Computed values

Q: What does r2SCAN meta-GGA give for an In atom (neighbours O at 2.13, 2.16, 2.20, 2.25 and 2.39 Å; nearest metal Ga at 3.00 Å; 2.0 Å from the defect) with the most spin in its sphere at an O vacancy (charge +1; the missing O was bonded to 1 In and 2 Ga; nearest metals In at 2.0 Å, Ga at 2.0 Å, Ga at 3.1 Å, Ga at 3.1 Å and Ga at 3.5 Å) in amorphous In-Ga oxide (In:Ga = 1:5) (remark: not checked against measurements; a learned potential made the glass; this method's Ga and In couplings were 30 to 70% too small in two measured radicals; the isotropic part lacks core polarization; this form is never the stable one in HSE06)?
A: The isotropic ¹¹⁵In hyperfine coupling is 3046 MHz, the principal ¹¹⁵In hyperfine value (smallest in size) is 2987 MHz, the principal ¹¹⁵In hyperfine value (middle in size) is 2992 MHz and the principal ¹¹⁵In hyperfine value (largest in size) is 3161 MHz.

Q: What does PBEsol + Landauer transport give for Ni substituting for Al at the asymmetric 35.4° grain boundary (1 -4 1)/(-11 -4 5) (Σ27) in CsCl-type NiAl (lowest arrangement found, 7.66 antisite atoms per nm²) (remark: the same calculation in r2SCAN missed its lab check on pure metals' clean boundaries; may depend on the cell's size)?
A: The specific resistance is 0.907 fΩ m², the mean electron reflection probability (incident from the (1 -4 1) grain) is 47.4 %, the mean electron reflection probability (incident from the (-11 -4 5) grain) is 48.7 % and the Landauer conductance per area is 0.5298 ×10¹⁵ S/m².

Q: What does HSE06 ΔSCF on r²SCAN geometries give for the O_i-Se_Si complex in c-Si (charge +2, atom: O with 2 Si at 1.60 to 1.64 Å, part of the defect) (remark: such values missed their lab check; one k-point can split like atoms by about 0.3 eV)?
A: The core-level O 1s binding-energy shift (relative to interstitial O at charge 0) is 1.01 eV.

Task: estimate the transition-state theory on rev-vdW-DF2//r²SCAN+rVV10 result for the etch step (*Ge)3GeH + H2O(g) → (*Ge)2GeH(OH) + *GeH (H2O breaking the Ge-Ge back bond) on Ge(111) with a single hydrogen atom chemisorbed on each first-layer germanium atom (1.25 nm² slab model) (remark: r2SCAN+rVV10 missed its lab check on barriers).
Answer: log10 of the rate of crossing the barrier in s⁻¹ (from the gas at 1 Torr, per free site, 25 °C) -26.8, log10 of the rate of crossing the barrier in s⁻¹ (from the gas at 1 Torr, per free site, 250 °C) -14.2, log10 of the rate of crossing the barrier in s⁻¹ (from the gas at 1 Torr, per free site, 600 °C) -7.4 and log10 of the rate constant of crossing the barrier in s⁻¹ (from the adsorbed state, 25 °C) -20.5

Task: estimate the r²SCAN-D4//ωB97X-D3(BJ) result for the gas-phase ion-pair formation e⁻ + Ge(allyl)Me3 → Ge(allyl)Me2⁺ + CH3⁻ + e⁻ (remark: not checked against measurements).
Answer: thermochemical threshold energy at 0 K 9.36 eV

Task: estimate the r²SCAN molecular dynamics result for the recoil ejection of H from the surface of amorphous SiO2 with 2.1 OSiMe3 and 2.1 OH per nm² (1.45 nm² slab at 0 K, outermost H with 1 bond to substrate C, launched at 4.964 eV along the outward normal, single run) (remark: a learned potential made the glass).
Answer: rise of the H (at 1.86 fs) 0.53 Å, rise of the H (at 4.44 fs) 1.04 Å, rise of the H (at 8.74 fs) 1.51 Å, rise of the H (at 20 fs) 2.02 Å and rise of the H (at 42.08 fs) 2.53 Å

Q: What does PBEsol ΔSCF on r²SCAN geometries give for the Ta_i defect in 4H-SiC (4H polytype, charge +3, atom: Ta with 6 C at 1.93 to 2.64 Å and 5 Si at 2.27 to 2.50 Å, part of the defect) (remark: such values missed their lab check, which had only other elements; the frozen core may make Ta's shifts 10 to 20% too large)?
A: The core-level Ta 4f binding-energy shift (relative to Ta on Si's site at charge +1) is -0.28 eV.

Q: What does HSE06 on r²SCAN geometries give for an O atom (neighbours Ga at 1.82 Å (which has 3 O), Ga at 1.88 Å (4 O), Zn at 2.04 Å (4 O); 3.07 Å from the defect) at an O vacancy (charge +1; the missing O was bonded to 2 Ga and 1 Zn; nearest metals Ga at 1.9 Å, Zn at 2.2 Å, Ga at 2.9 Å, Ga at 3.0 Å and Ga at 3.6 Å) in a-GaZnO (Ga:Zn = 1:1) (remark: not checked against measurements; a learned potential made the glass; this form is never the stable one in HSE06)?
A: The isotropic ¹⁷O hyperfine coupling is -44.6 MHz, the principal ¹⁷O hyperfine value (smallest in size) is -28.4 MHz, the principal ¹⁷O hyperfine value (middle in size) is -29.0 MHz and the principal ¹⁷O hyperfine value (largest in size) is -76.4 MHz.

Task: estimate the r²SCAN+rVV10 result for RuCp2 adsorbed on hydroxylated monoclinic HfO2(-111), with 2.3 terminal OH, 2.3 bridging OH and 2.3 H2O per nm² (coverage 0.76 per nm², intact) (remark: not checked against measurements).
Answer: adsorption energy (negative if bound) -0.81 eV

Q: What does ωB97M-V//ωB97X-D3(BJ) give for gaseous CH3CCl3 (name: 1,1,1-trichloroethane) (remark: not checked against measurements; spin-contaminated)?
A: The anion vertical detachment energy (the anion is in loosely held pieces) is 3.98 eV.

Task: estimate the B2GP-PLYP-D3(BJ)//ωB97X-D3(BJ) result for gaseous ZrCl(NH2)3 (name: triamidochlorozirconium) (remark: not checked against measurements; the ion is at best metastable; a dipole-bound anion wouldn't show in this basis).
Answer: adiabatic electron affinity -0.15 eV

Task: estimate the PBEsol ΔSCF on r²SCAN+rVV10 geometries result for a Cl atom (bonded to Ta, and to Ru of the surface; one of 2 alike) of intact adsorbed TaCl5 on bare Ru(0001) (coverage 0.99 per nm²) (remark: not checked against measurements).
Answer: core-level Cl 2p3/2 binding-energy shift (relative to Cl bonded to Ta in gaseous TaCl5, 2.32 Å from its heavy neighbour, after adding the adsorbate-free surface's work function) -1.32 eV

Q: What does harmonic transition-state theory on RPBE//rev-vdW-DF2 give for the elementary step CH3C(CH)O* + * → CH3C(C)O* + H* on Rh(111)?
A: The log10 of the forward rate constant in s⁻¹ (200 °C) is 6.5, the log10 of the forward rate constant in s⁻¹ (300 °C) is 7.6, the log10 of the forward rate constant in s⁻¹ (400 °C) is 8.5 and the log10 of the backward rate constant in s⁻¹ (300 °C, per site at unit coverages) is 8.3.

Q: What does PBE0-D3(BJ) on r²SCAN+rVV10 geometries give for one Ar atom in vitreous Nb2O5 (most stable location in one simulation box, center-to-nearest-atom distance in undisturbed glass: 2.98 Å, shortest contact: Ar···O 3.15 Å) (remark: not checked against measurements; a learned potential made the glass; bonds of the glass change)?
A: The solution energy (from the free gas, negative if bound) is -0.19 eV.

Q: What does RPBE on r²SCAN+rVV10 geometries give for a tetragonal PbTiO3(001) thin film (space group P4mm) with platinum (001) top and bottom electrodes shorted together (17 cation planes thick, ending in TiO2, fcc Pt strained to fit the film, abrupt single-domain model, with Sn in place of all the outermost cations at its top interface) (remark: not checked against measurements)?
A: The energy difference between the polarities (polarized up minus down) is -2.62 J/m².

Task: estimate the one-shot HSE06 on r²SCAN+rVV10 orbitals and geometries result for a free-standing (112) slab of tetragonal (P42/nmc) ZrO2 with 8 cation layers (4 adsorbed H2O per face per 37 Å² surface unit cell, indices based on a 3.6 × 3.6 × 5.2 Å unit cell) (remark: this method missed its lab check; it may have no barrier to the lower form; sensitive to the arrangement of H; only metastable; the k-mesh can miss a band edge).
Answer: ionisation energy (from the bulk band edge, mean of both faces) 7.08 eV

Q: What does HSE06 hybrid DFT give for the Pb_Ga defect in CuAu-I GaAlAs2 (chemically ordered alloy) (remark: this method missed its lab check)?
A: The highest stable charge is 1 e and the lowest stable charge is -1 e.

Q: What does ωB97M-V//r²SCAN+rVV10 give for the reaction O-H* + Hf(NMe2)4 → O-Hf(NMe2)3* + HNMe2 (Hf(NMe2)4 = tetrakis(dimethylamido)hafnium) on amorphous Ta2O5 with 4.7×10¹⁴ OH/cm² (slab cell with a surface area of 1.27 nm²) (remark: not checked against measurements; one patch of a glass that a learned potential made; the slab has a lower form)?
A: The reaction energy (from the separated reactants to the adsorbed products) is -2.73 eV, the reaction energy (from the separated reactants to the separated products) is -1.84 eV and the desorption energy of the gaseous product is 0.88 eV.

Task: estimate the r²SCAN-D4//ωB97X-D3(BJ) result for the encounter complex in the gas-phase protolytic reaction of MoOCl4 with HCOOH yielding MoO(HCOO)Cl3 and HCl (total electron spin 0) (remark: not checked against measurements).
Answer: enthalpy at 298 K relative to the separated reactants -61.6 kJ/mol

Task: estimate the rev-vdW-DF2 result for Ta_6 on graphene (unreacted with the surface) (remark: the same calculation in r2SCAN+rVV10 missed its lab check).
Answer: energy of the heaped or upright form less the flat-lying form -2.87 eV

Q: What does PBEsol ΔSCF on r²SCAN+rVV10 geometries give for a surface Ir atom (bonded to 9 Ir, and to N of the adsorbate; 0.1 Å above the adsorbate-free surface's top heavy atom) beside intact adsorbed HNMe2 on bare Ir(111) slab (at a coverage of 0.98/nm²) (remark: its lab check passed, but had no case like this)?
A: The core-level Ir 4f7/2 binding energy (from the Fermi level, calibrated to one measured line) is 60.69 eV and the core-level Ir 4f7/2 binding-energy shift (relative to the substrate's own line) is -0.12 eV.

Q: What does r2SCAN meta-GGA give for V_O + H + F near the a-SiO2/a-InGaZnO4 interface (model 2) (0.4 Å into the a-SiO2 from interface 1) (remark: one site in one model; includes a wider rearrangement of the stack; not checked against measurements)?
A: The binding energy (positive if bound) relative to a free H atom and a free F atom (charge 0 before and after) is 7.37 eV.

Task: estimate the B2GP-PLYP-D3(BJ)//ωB97X-D3(BJ) result for electron-impact ion-pair formation of Ti⁺ and F⁻ from gas-phase TiF (remark: not checked against measurements).
Answer: thermochemical threshold energy at 0 K 9.17 eV

Task: estimate the r²SCAN-D4//PBE0-D3(BJ) result for the gas-phase reaction Ni(EtCp)2 → Ni(cyclo[C(CH2)CHCHCHCH])(EtCp) + CH3 (remark: not checked against measurements).
Answer: reaction enthalpy at 298 K 248.4 kJ/mol